Crystal & Case & Method & Remark & Result \\
\hline
a-In–Ga–Zn–O with cation ratio In:Ga:Zn = 1:2:1 & O atom (neighbours Ga at 1.86 Å (which has 4 O), Ga at 1.91 Å (4 O), In at 2.14 Å (5 O)), pristine structure from quench run 4, 1 eV line broadening, absolute energy scale set by the measured peak of ZnO & r2SCAN with a full core hole & not checked against measurements; a learned potential made the glass & O K-edge XANES peak height (absolute cross section, peak 1 of 4) 1.17 Mb; absolute height of the 2nd of 4 peaks in the oxygen K-edge absorption spectrum 0.94 Mb; O K-edge NEXAFS cross section at the 3rd of 4 maxima 0.81 Mb; O K-edge XAS peak cross-section (peak 4 of 4) 0.43 Mb \\
amorphous form of InGaZnO$_{4}$ & O atom (neighbours Ga at 1.82 Å (which has 4 O), Ga at 1.84 Å (4 O), Zn at 2.05 Å (6 O); 2.88 Å from the defect) at an O vacancy (charge 0; the missing O was bonded to 2 Ga and 1 Zn; nearest metals Ga at 1.1 Å, Zn at 2.1 Å, Ga at 2.8 Å, Ga at 3.0 Å and Ga at 3.2 Å), broadening width 1 eV, energies corrected to reproduce the experimental peak in ZnO & r2SCAN with half a core hole & not checked against measurements; a learned potential made the glass & O K-edge XANES peak height (absolute cross section, peak 1 of 3) 0.66 Mb; absolute height of the 2nd of 3 peaks in the oxygen K-edge absorption spectrum 1.06 Mb; O K-edge NEXAFS cross section at the 3rd of 3 maxima 0.97 Mb \\
a-In–Ga–Zn–O with cation ratio In:Ga:Zn = 1:3:2 & O atom (neighbours Ga at 1.85 Å (which has 4 O), Ga at 1.86 Å (4 O), In at 2.15 Å (5 O)), pristine structure from quench run 3, 1 eV line broadening, absolute energy scale set by the measured peak of ZnO & r2SCAN with a full core hole & not checked against measurements; a learned potential made the glass & O K-edge XANES peak height (absolute cross section, peak 1 of 2) 1.08 Mb; absolute height of the 2nd of 2 peaks in the oxygen K-edge absorption spectrum 1.02 Mb \\
amorphous In-Ga-Zn oxide (In:Ga:Zn = 1:3:6) & O atom (neighbours Zn at 1.92 Å (which has 4 O), Zn at 1.94 Å (5 O), In at 2.08 Å (5 O)), defect-free, quenched sample 2, 1 eV broadening, energy scale calibrated to ZnO's measured peak & r2SCAN with half a core hole & not checked against measurements; a learned potential made the glass & O K-edge XAS cross section at the maximum of the sole peak 1.21 Mb \\
amorphous In-Ga oxide (In:Ga = 3:1) & O atom (neighbours Ga at 1.91 Å (which has 5 O), Ga at 1.93 Å (5 O), In at 2.13 Å (5 O); 3.03 Å from the defect) at an O vacancy (charge 0; the missing O was bonded to 1 In and 2 Ga; nearest metals Ga at 2.0 Å, In at 2.0 Å, Ga at 2.7 Å, Ga at 3.2 Å and In at 3.5 Å), 1 eV broadening, energy scale calibrated to ZnO's measured peak & r2SCAN with half a core hole & not checked against measurements; a learned potential made the glass & O K-edge XANES peak height (absolute cross section, peak 1 of 3) 1.19 Mb; absolute height of the 2nd of 3 peaks in the oxygen K-edge absorption spectrum 0.86 Mb; O K-edge NEXAFS cross section at the 3rd of 3 maxima 0.55 Mb \\
a-In–Ga–Zn–O with cation ratio In:Ga:Zn = 2:1:1 & O atom (neighbours Zn at 1.95 Å (which has 4 O), In at 2.22 Å (5 O), In at 2.22 Å (6 O), Zn at 2.34 Å (5 O)), pristine structure from quench run 4, 1 eV line broadening, absolute energy scale set by the measured peak of ZnO & r2SCAN with half a core hole & not checked against measurements; a learned potential made the glass & O K-edge XANES peak height (absolute cross section, peak 1 of 2) 1.15 Mb; absolute height of the 2nd of 2 peaks in the oxygen K-edge absorption spectrum 1.11 Mb \\
a-In–Ga–Zn–O with cation ratio In:Ga:Zn = 5:1:3 & O atom (of a hydroxyl; neighbours Ga at 1.96 Å (which has 4 O), In at 2.27 Å (6 O), In at 2.30 Å (6 O); H at 1.001 Å; 1.0 Å from the defect) at interstitial H (charge +1; as a hydroxyl; nearest metals Zn at 2.4 Å, In at 2.6 Å, Ga at 2.6 Å, In at 2.8 Å and In at 3.1 Å), broadening width 1 eV, energies corrected to reproduce the experimental peak in ZnO & r2SCAN with half a core hole & not checked against measurements; a learned potential made the glass & O K-edge XANES peak height (absolute cross section, peak 1 of 2) 0.89 Mb; absolute height of the 2nd of 2 peaks in the oxygen K-edge absorption spectrum 1.53 Mb \\
amorphous In-Zn-O with In:Zn = 1:1 & O atom (neighbours Zn at 2.01 Å (which has 4 O), Zn at 2.05 Å (4 O), In at 2.18 Å (6 O), In at 2.19 Å (6 O)), pristine structure from quench run 1, 1 eV line broadening, absolute energy scale set by the measured peak of ZnO & LAK with a full core hole on r2SCAN geometries & not checked against measurements; a learned potential made the glass & O K-edge XANES peak height (absolute cross section, peak 1 of 2) 0.93 Mb; absolute height of the 2nd of 2 peaks in the oxygen K-edge absorption spectrum 1.00 Mb \\
amorphous In-Ga-Zn oxide (In:Ga:Zn = 3:1:2) & O atom (neighbours Ga at 1.79 Å (which has 4 O), Zn at 1.94 Å (4 O), Zn at 2.05 Å (4 O)), defect-free, quenched sample 4, 1 eV broadening, energy scale calibrated to ZnO's measured peak & r2SCAN with a full core hole & not checked against measurements; a learned potential made the glass & O K-edge XANES peak height (absolute cross section, peak 1 of 2) 1.05 Mb; absolute height of the 2nd of 2 peaks in the oxygen K-edge absorption spectrum 0.93 Mb \\
amorphous In-Ga-Zn oxide (In:Ga:Zn = 4:1:1) & O atom (neighbours In at 2.02 Å (which has 5 O), In at 2.06 Å (6 O), In at 2.20 Å (6 O)), defect-free, quenched sample 1, 1 eV broadening, energy scale calibrated to ZnO's measured peak & LAK with a full core hole on r2SCAN geometries & not checked against measurements; a learned potential made the glass & O K-edge XANES peak height (absolute cross section, peak 1 of 2) 0.77 Mb; absolute height of the 2nd of 2 peaks in the oxygen K-edge absorption spectrum 0.73 Mb \\
a-In–Ga–Zn–O with cation ratio In:Ga:Zn = 1:1:2 & O atom (of a hydroxyl; neighbours Zn at 2.01 Å (which has 4 O), Zn at 2.08 Å (5 O), In at 2.36 Å (6 O); H at 0.970 Å; 0.97 Å from the defect) at interstitial H (charge +1; as a hydroxyl; nearest metals Zn at 2.4 Å, Zn at 2.6 Å, Zn at 2.9 Å, In at 2.9 Å and In at 3.4 Å), broadening width 1 eV, energies corrected to reproduce the experimental peak in ZnO & r2SCAN with half a core hole & not checked against measurements; a learned potential made the glass & O K-edge XANES peak height (absolute cross section, peak 1 of 4) 0.99 Mb; absolute height of the 2nd of 4 peaks in the oxygen K-edge absorption spectrum 1.12 Mb; O K-edge NEXAFS cross section at the 3rd of 4 maxima 0.67 Mb; O K-edge XAS peak cross-section (peak 4 of 4) 0.55 Mb \\
amorphous form of Ga$_{2}$O$_{3}$ & mean spectrum of 8 random O atoms, pristine structure from quench run 2, 1 eV line broadening, absolute energy scale set by the measured peak of ZnO & r2SCAN with a full core hole & not checked against measurements; a learned potential made the glass & O K-edge XANES peak height (absolute cross section, peak 1 of 2) 1.23 Mb; absolute height of the 2nd of 2 peaks in the oxygen K-edge absorption spectrum 0.83 Mb \\
a-In–Ga–Zn–O with cation ratio In:Ga:Zn = 1:1:4 & O atom (neighbours Ga at 1.86 Å (which has 4 O), Ga at 1.87 Å (4 O), Zn at 1.89 Å (4 O)), pristine structure from quench run 3, 1 eV line broadening, absolute energy scale set by the measured peak of ZnO & r2SCAN with a full core hole & not checked against measurements; a learned potential made the glass & O K-edge XANES peak height (absolute cross section, peak 1 of 2) 1.34 Mb; absolute height of the 2nd of 2 peaks in the oxygen K-edge absorption spectrum 0.42 Mb \\
a-In–Ga–Zn–O with cation ratio In:Ga:Zn = 2:1:2 & O atom (neighbours In at 2.09 Å (which has 5 O), In at 2.15 Å (6 O), In at 2.24 Å (6 O)), pristine structure from quench run 3, 1 eV line broadening, absolute energy scale set by the measured peak of ZnO & LAK with a full core hole on r2SCAN geometries & not checked against measurements; a learned potential made the glass & O K-edge XANES peak height (absolute cross section, peak 1 of 2) 0.72 Mb; absolute height of the 2nd of 2 peaks in the oxygen K-edge absorption spectrum 1.11 Mb \\
a-In–Ga–Zn–O with cation ratio In:Ga:Zn = 5:1:6 & O atom (neighbours Ga at 1.83 Å (which has 4 O), Zn at 2.05 Å (4 O), Zn at 2.08 Å (5 O), In at 2.25 Å (6 O)), pristine structure from quench run 2, 1 eV line broadening, absolute energy scale set by the measured peak of ZnO & r2SCAN with a full core hole & not checked against measurements; a learned potential made the glass & O K-edge XANES peak height (absolute cross section, peak 1 of 2) 1.01 Mb; absolute height of the 2nd of 2 peaks in the oxygen K-edge absorption spectrum 1.10 Mb \\
amorphous In-Ga-Zn oxide (In:Ga:Zn = 4:2:3) & O atom (neighbours Ga at 1.89 Å (which has 4 O), Zn at 1.98 Å (4 O), Zn at 2.01 Å (4 O), Zn at 2.03 Å (5 O)), defect-free, quenched sample 2, 1 eV broadening, energy scale calibrated to ZnO's measured peak & LAK with a full core hole on r2SCAN geometries & not checked against measurements; a learned potential made the glass & O K-edge XAS cross section at the maximum of the sole peak 1.04 Mb \\
a-In–Ga–Zn–O with cation ratio In:Ga:Zn = 2:2:1 & O atom (neighbours Ga at 1.81 Å (which has 4 O), Ga at 1.92 Å (5 O), In at 2.18 Å (6 O)), pristine structure from quench run 1, 1 eV line broadening, absolute energy scale set by the measured peak of ZnO & r2SCAN with half a core hole & not checked against measurements; a learned potential made the glass & O K-edge XANES peak height (absolute cross section, peak 1 of 2) 1.39 Mb; absolute height of the 2nd of 2 peaks in the oxygen K-edge absorption spectrum 0.49 Mb \\
amorphous form of In$_{2}$O$_{3}$ & O atom (neighbours In at 2.04 Å (which has 5 O), In at 2.24 Å (5 O), In at 2.26 Å (6 O), In at 2.29 Å (7 O); 2.7 Å from the defect) at an O vacancy (charge 0; the missing O was bonded to 4 In; nearest metals In at 1.6 Å, In at 1.8 Å, In at 2.4 Å, In at 2.5 Å and In at 3.7 Å), broadening width 1 eV, energies corrected to reproduce the experimental peak in ZnO & r2SCAN with a full core hole & not checked against measurements; a learned potential made the glass & O K-edge XANES peak height (absolute cross section, peak 1 of 4) 0.99 Mb; absolute height of the 2nd of 4 peaks in the oxygen K-edge absorption spectrum 0.70 Mb; O K-edge NEXAFS cross section at the 3rd of 4 maxima 0.64 Mb; O K-edge XAS peak cross-section (peak 4 of 4) 0.44 Mb \\
a-In–Ga–Zn–O with cation ratio In:Ga:Zn = 3:1:1 & O atom (neighbours Zn at 1.99 Å (which has 4 O), In at 2.14 Å (6 O), In at 2.23 Å (6 O), In at 2.35 Å (6 O)), pristine structure from quench run 2, 1 eV line broadening, absolute energy scale set by the measured peak of ZnO & LAK with a full core hole on r2SCAN geometries & not checked against measurements; a learned potential made the glass & O K-edge XANES peak height (absolute cross section, peak 1 of 3) 1.03 Mb; absolute height of the 2nd of 3 peaks in the oxygen K-edge absorption spectrum 0.91 Mb; O K-edge NEXAFS cross section at the 3rd of 3 maxima 0.58 Mb \\